Calculated properties

An O atom (bonded to 3 In; 2.93 Å from the defect) at an O vacancy holding one H (charge +1; as H on metal; the missing O was bonded to 4 In; nearest metals In at 2.1 Å, In at 2.2 Å, In at 2.3 Å, In at 3.0 Å and Ga at 3.3 Å) in a-InGaO (In:Ga = 3:1) was studied in HSE06 on r2SCAN geometries (remark: such values missed their lab check; a learned potential made the glass), where its NQCC C_Q for ¹⁷O equals 5.12 MHz. Within rev-vdW-DF2, the (110) face of intermetallic CuAl (C2/m) (outer planes as cut: Al/Cu/Al/Cu at depths of 0.0/0.5/0.8/1.0 Å, axes: 12.1 × 4.1 × 6.9 Å) (remark: not checked against measurements) is found to have a surface energy per unit area (at mid-range chemical potentials) of 1.6 J/m2, a surface energy per unit area (Al-poor limit) of 1.6 J/m2 and a surface energy per unit area (Al-rich limit) of 1.6 J/m2. Within LAK on r2SCAN geometries, a Zn atom (bonded to 4 O at 1.92 to 2.01 Å) in amorphous InGaZnO4 (pristine, quenched model 3) (remark: such values missed their lab check; a learned potential made the glass) is found to have a C_Q (e²qQ/h) of ⁶⁷Zn of 29.8 MHz. Within harmonic transition-state theory on RPBE//rev-vdW-DF2, the surface reaction CH3CCCCH3_ads → CH3CCCCH2_ads + H_ads on RhAl(110), Al/Rh termination is found to have a log10 of the forward rate constant in s⁻¹ at 200 °C of 4.2, a log10 of the forward rate constant in s⁻¹ at 300 °C of 5.7, a log10 of the forward rate constant in s⁻¹ at 400 °C of 6.7 and a log10 of the reverse reaction rate per site in s⁻¹ at unit coverages and 300 °C of 3.6. Within r2SCAN, interstitial O near the interface of amorphous Al2O3 on amorphous InGaZnO4 (2.3 Å into the amorphous InGaZnO4 from interface 1, bonded to 2 O at charge +2, bonded to 2 Ga + 1 Zn at charge -2) (remark: one site in one model; a metastable level in HSE06; the glass itself may hold the carrier; includes a wider rearrangement of the stack; the defect moves or rebonds away from this site; not converged with the cell's size; the same calculation in HSE06 missed its lab check) is found to have a (-1/-2) charge transition level above the VBM of amorphous InGaZnO4 of 0.79 eV. the gas-phase dissociation Mo(EtCp)(CO) → Mo(CO) + EtCp was studied in ωB97M-V//ωB97X-D3(BJ) (remark: not checked against measurements), where its bond dissociation energy at 0 K equals 4.14 eV. Within PBE0-D3(BJ)//ωB97X-D3(BJ), the gas-phase ion-pair formation e⁻ + SiH2(OMe2) → SiH(OMe2)⁺ + H⁻ + e⁻ (remark: not checked against measurements) is found to have a thermodynamic threshold energy at 0 K of 8.62 eV. H transfer from adsorbed SiH2Br to the Si/Ti-terminated C54-TiSi2(131) surface (unit cell with a < b < c) to give SiHBr* and H* was studied in RPBE//rev-vdW-DF2 (remark: the barrier may be too low, as DFT didn't follow the whole path), where its intrinsic activation energy of the surface step, from the adsorbed reactant equals 0.42 eV. the gas-phase reaction ReO3Me + HF → ReO3F + CH4 was studied in transition-state theory on CCSD(T)//PBE0-D3(BJ) (remark: not checked against measurements; the barrier from the reactants' complex may be much higher), where its base-10 logarithm of the per-molecule reaction rate in s⁻¹ at 200 °C and p(co-reactant) = 100 Pa equals -12.8, its base-10 logarithm of the per-molecule reaction rate in s⁻¹ at 300 °C and p(co-reactant) = 100 Pa equals -10.1 and its base-10 logarithm of the per-molecule reaction rate in s⁻¹ at 400 °C and p(co-reactant) = 100 Pa equals -8.2. Within ωB97M-V//ωB97X-D3(BJ), gaseous C2F5CH=CH2 (name: 3,3,4,4,4-pentafluoro-1-butene) (remark: the ion is at best metastable) is found to have a weight of C 2p AOs in the MO of the attached electron (strongly stretched anion) of 72 %, a weight of F 2p AOs in the MO of the attached electron (strongly stretched anion) of 22 % and a root-mean-square radius of the extra electron's orbital in the much stretched anion of 1.9 Å. Within r2SCAN, a free-standing 0.73 nm thick (111) film of Mo (Im-3m) (8 atomic layers, 300 K, current along [1-21]) (remark: not checked against measurements) is found to have a ballistic electrical conductance per unit transverse length of 7.26 G₀/nm, a Sharvin conductance per unit cross section GSh/A of 0.772 ×10¹⁵ S/m², a ballistic conductance per unit area relative to bulk of 0.648 and a conductivity normalised by its bulk value at the same constant τ of 0.260. Within PBEsol, the Pt_Al defect in aluminium (Al) (Fm-3m) (remark: this method missed its lab check) is found to have a one third of the trace of the isotropic elastic dipole tensor, Tr(P)/3 (positive if the defect expands the lattice) of -3.5 eV. Within B3LYP-D4/C-PCM with 12 explicit outer waters, [Bi(C3H4N2)(H2O)7]³⁺(aq) (dodecahedral, singlet, ligand bound by 1 ring N, protonated at ring N; ligand, in any protonation state: imidazole) is found to have a Bi–N(ligand ring) bond length (mean) of 2.409 Å, a Bi–water bond distance (avg.) of 2.581 Å, a number of solute–outer water hydrogen bonds with the solute as donor of 14 and a no. of H-bonds accepted from outer H₂O of 4. Within r2SCAN+rVV10//rev-vdW-DF2, the reaction between the adsorbates Al(CH3CH(CH2)CH3) and H that leaves one Al adatom and surface-bound CH3CH(CH3)CH3 on IrAl(110) terminated by aluminum and iridium (remark: this method puts whole depositions too far uphill) is found to have a ΔrE for separately adsorbed species of 0.77 eV. A surface Si atom (bonded to 4 O; 1.0 Å below the surface's top heavy atom; one of 4 alike) of α-cristobalite SiO2(101) with 4.9 Si-H per nm² was studied in r2SCAN ΔSCF on r2SCAN+rVV10 geometries (remark: its lab check passed, but had no case like this), where its binding energy Eb of the silicon 2p3/2 level with respect to the vacuum level on a scale anchored to one measured peak equals 108.40 eV, its Si 2p3/2 BE shift from the substrate signal equals 0.02 eV, its Si 2p3/2 initial-state shift vs. the substrate line equals -0.01 eV and its Si 2p3/2 final-state shift vs. the substrate line equals 0.03 eV. Within r2SCAN, the Au_Co defect in fluorite-type cobalt disilicide (remark: not checked against measurements) is found to have a relaxation volume ΔV_rel of 11.9 Å3, a rate of change of formation energy with (001) in-plane biaxial tensile strain of -117 meV/% and a dE_f/dε (uniaxial stress ∥ [100], tensile ε > 0) of -36 meV/%. Within HSE06-D3(BJ) on r2SCAN+rVV10 geometries, a parallel-stacked PtS2 (top)/HfS2 (bottom) bilayer in the AbC BcA configuration (stacking sequence read from the bottom up, capital letters denote anions, lattice-matched by strain) (remark: not checked against measurements; sensitive to the layer spacing, which this method didn't relax) is found to have a ΔE relative to AbC AbC stacking of 36.26 meV per unit cell. A Ga atom (bonded to 4 O; to 5 O without the defect; 2.59 Å from the defect) at interstitial H (charge -1; as a hydroxyl; nearest metals Zn at 2.3 Å, Zn at 2.4 Å, Ga at 2.6 Å, Ga at 2.6 Å and Ga at 2.9 Å) in a-GaZnO (Ga:Zn = 1:2) was studied in HSE06 on r2SCAN geometries (remark: such values missed their lab check; a learned potential made the glass; metals trap two of the electrons, and in HSE06 such forms are almost never as stable as charge +1), where its ⁷¹Ga C_Q equals -13.2 MHz. Within vdW-DF2, AlF3 adsorbed on bare Cu(111) (coverage 1.14 per nm², intact) is found to have a shortest bond from adsorbate Al to surface Cu of 2.81 Å. I-covered Ag(111) at a coverage of 4.6 I atoms/nm², starting from the clean surface (0.86 nm² surface cell) was studied in rev-vdW-DF2//r2SCAN+rVV10 (remark: r2SCAN+rVV10 missed its lab check on level shifts), where its Φ equals 5.09 eV and its Δφ vs. the unmodified surface equals 0.36 eV. the reaction between adsorbed Si3H8 and one fluorine adatom giving surface-bound SiH3SiH2SiH2 and HF on the Si-terminated (011) face of MnP-structured RhSi (axes chosen so that b < a < c) was studied in r2SCAN+rVV10//rev-vdW-DF2 (remark: not checked against measurements), where its ΔrE for separately adsorbed species equals 0.52 eV. Within r2SCAN + SOC, intermetallic NbIr (Pmma) (remark: not checked against measurements; the lattice has imaginary phonons at 295 K in one or more functionals) is found to have a combined area of the spin-up and spin-down Fermi surfaces of 35.1 Å⁻², an average Fermi velocity of 4.90 ×10⁵ m/s and a N(EF) of 0.794 states/(eV atom). Within r2SCAN-D4//ωB97X-D3(BJ), the gas-phase ion-pair formation e⁻ + WO2(OEt)2 → WO2(OEt)⁻ + OEt⁺ (rearranged) + e⁻ (remark: not checked against measurements) is found to have a thermodynamic threshold energy at 0 K of 9.15 eV. bare IrO2(110) was studied in PBEsol on r2SCAN+rVV10 geometries (remark: the thin slab distorts), where its work function Φ equals 6.0 eV. Within HSE06, an O vacancy near the interface of orthorhombic Hf0.5Zr0.5O2(100) on amorphous SiO2 (interface 2 + 0.4 Å into o-Hf0.5Zr0.5O2, 1 hafnium + 1 zirconium neighbours) (remark: one site in one model; this method missed its lab check) is found to have an isotropic 91Zr hyperfine parameter at the most spin-polarized atom in charge state +1 of -197.1 MHz. the perovskite modification of SrTiO3 (-2% biaxially strained (001) film, I4cm structure, pseudo-cubic axes a ≤ b, single-domain fixed-strain response at 0 K) was studied in PBEsol (remark: the same calculation in r2SCAN+rVV10 missed its lab check; the cell is polar, so this may be a frozen ferroelectric's response; r2SCAN+rVV10 missed a lab check of how strain shifts anatase's soft mode; omits the quantum motion that keeps real SrTiO3 non-polar), where its out-of-plane ΔP at 1 MV/cm (softer polarity) equals 6.02 μC cm⁻² and its stored energy density U (E = 1 MV/cm, out of plane, softer polarity) equals 3.30 J/cm³. As on Si's site next to interstitial C in diamond cubic Si (Fd-3m) (charge +1, atom: C with 3 Si at 1.74 to 1.82 Å, part of the defect) was studied in HSE06 ΔSCF on r2SCAN geometries (remark: such values missed their lab check; one k-point can split like atoms by about 0.3 eV), where its C 1s core-level shift with respect to C_Si in the 0 charge state equals -2.15 eV. Within one-shot HSE06 on r2SCAN+rVV10 orbitals and geometries, an isolated slab with 6 metal-atom layers built from bulk P42/nmc HfO2 in the (101) orientation (indices referred to a 3.6 × 3.6 × 5.2 Å cell, clean surfaces, 2 Nd substituting for Hf and 1 O vacancy per 45 Å² surface cell, dopants in the top cation layer) (remark: not checked against measurements; the doped film is only metastable; the k-mesh can miss a band edge; 4f levels left out) is found to have an ionisation potential of the dopant-side surface of 7.60 eV, a far-side ionization potential (IP) of 7.91 eV, a surface electron affinity on the side of the slab closer to the dopants of 1.85 eV, a far-side electron affinity of 2.16 eV and a calculated bandgap (counting any surface states) of 5.8 eV. Within transition-state theory on r2SCAN+rVV10, the reaction Hf(NMe2)4 → HfC8H24N4(H2)* (in which the surface's O-H bond parts, with what it took from the surface in brackets; Hf(NMe2)4 = tetrakis(dimethylamido)hafnium) at a full inhibitor layer of bis(dimethylamino)dimethylsilane (bound by SiMe2(NMe2)2 + H* → SiC4H12N* + C2H7N; 3.1 per nm²), less one molecule per cell, on amorphous Ta2O5 with 4.7 OH per nm² (1.27 nm² cell, gas at 10 Pa) (remark: not checked against measurements; a lower path may exist; from a constrained structure, not a true saddle; one patch of a glass that a learned potential made; the slab has a lower form; with estimated vibrations) is found to have a log10(A / s⁻¹) for the reaction from the adsorbed state at 250 °C of 8.5 and a log10 of the forward rate constant from the adsorbed state (s⁻¹) at 250 °C of -0.2. Within ωB97M-V/SMD//B3LYP-D4, Ge(GeH3)3-H(aq) (starting structure, before any attack on the bond at the dash) is found to have a Ge(central)–H(leaving) Wiberg index of 0.96, a net atomic charge of the germanium centre from intrinsic atomic orbitals of 0.02 e, a net atomic charge of the leaving H from IAO population analysis of -0.07 e, a HOMO energy of -9.278 eV and a lowest unoccupied molecular orbital (LUMO) energy (state may be diffuse) of 1.232 eV. Within B2GP-PLYP-D3(BJ)//ωB97X-D3(BJ), the gas-phase dissociative ionization e⁻ + TaCl5(thf) → TaCl5⁺ + THF + 2 e⁻ (thf: tetrahydrofuran) (remark: not checked against measurements) is found to have a thermodynamic threshold energy at 0 K of 11.48 eV. the elementary step cyclo[CH(SiI2)CHCHCHCH]* → cyclo[CH(SiI)CHCHCHCH]* + I* over Si-terminated IrSi(011) (lattice parameters b < a < c) was studied in harmonic transition-state theory on rev-vdW-DF2 (remark: this method missed its lab check on barriers), where its log10 of the forward rate constant in s⁻¹ at 200 °C equals 11.2, its log10 of the forward rate constant in s⁻¹ at 300 °C equals 11.4, its log10 of the forward rate constant in s⁻¹ at 400 °C equals 11.6 and its log10 of the reverse reaction rate per site in s⁻¹ at unit coverages and 300 °C equals 10.8.